DFT (r2SCAN) predicts that orthorhombic hafnium diarsenide [Pnma, orthorhombic] has a formation energy per atom of -0.85 eV atom⁻¹.
band alignment in G0W0 (on r2SCAN's bands) predicts that the (100) face of cubic Sc4C3 [I-43d, cubic] (atoms: as cut) has an IP (G0W0) of 4.19 eV and a G0W0 electron affinity of 3.19 eV.